DFT results

Ge-doped GaP (F-43m, 6.25% of Ga sites substituted, 1.5×10²¹ cm⁻³), periodic dopants in charge state q = 0, undoped lattice parameters from r2SCAN, w/o SOC by DFT (r2SCAN) (remark: the same calculation in HSE06 missed its lab check; the mass is rough, as the band is strongly mixed; the sampled k-points may miss some valleys) => optical effective mass of the electrons 0.433 m_e, unscreened plasma energy 2.22 eV
InGaZnO4 (R3m) with P on 11.1% of the Zn sites (1.4×10²¹ cm⁻³), crystal with Ga and Zn in separate layers, periodic array of neutral dopants, at the undoped r2SCAN lattice, site symmetry m, no spin-orbit coupling by DFT (r2SCAN) (remark: the same calculation in HSE06 missed its lab check; the host is distorted throughout the cell; another form is close in energy, and other methods may prefer it) => optical effective mass of the electrons 0.520 m_e, unscreened plasma energy 1.90 eV